Calculated properties

RbCuO2 (space group Cmcm) was studied in HSE06, where its calculated band gap equals 3.02 eV.

Within r²SCAN+U shifted to the HSE06 gap, Ni₃Ti₂Te₃O₁₆ (space group Cm) is found to have a n at 589 nm along the indicatrix axis 14° from the crystallographic c axis of 2.04, a nb(589 nm) of 2.06 and an index of refraction at 589 nm along a principal axis tilted 15° from a of 2.15.

ZrSnSe₄ (space group Imm2) was studied in r²SCAN+rVV10, where its elastic stiffness C44 equals 2.9 GPa, its elastic stiffness C55 equals 16.3 GPa and its elastic stiffness C66 equals 25.6 GPa.

Within r2SCAN, Zr₂Ru₆B (space group Fm3̄m) is found to have an average Bader volume per Zr atom of 12.2 Å³, an average Bader volume per Ru atom of 16.3 Å³ and an average Bader volume per B atom of 6.7 Å³.

Within r²SCAN+rVV10, C₁₂H₁₀Cl₂N₂S₂ (space group Cc) is found to have an E_f of -0.06 eV atom⁻¹.

Within HSE06+SOC, orthorhombic PdSe₂ is found to have a conduction-band effective mass of 0.37 m_0.

Within r2SCAN, CuAsF₆ (space group Fm3̄m) is found to have an imaginary part of the dielectric constant due to interband transitions at 0.5 eV of 3.8, an imaginary part of the dielectric constant due to interband transitions at 0.75 eV of 3.2, an imaginary part of the dielectric constant due to interband transitions at 1 eV of 3.1, an imaginary part of the dielectric constant due to interband transitions at 1.25 eV of 3.3, an imaginary part of the dielectric constant due to interband transitions at 1.5 eV of 4.1 and an imaginary part of the dielectric constant due to interband transitions at 2 eV of 4.2.

InTe (space group P6̄m2) was studied in r²SCAN+rVV10, where its elastic stiffness C11 equals 56.6 GPa, its elastic stiffness C12 equals 18.8 GPa, its elastic stiffness C13 equals 10.8 GPa, its elastic stiffness C33 equals 27.8 GPa and its elastic stiffness C44 equals 9.3 GPa.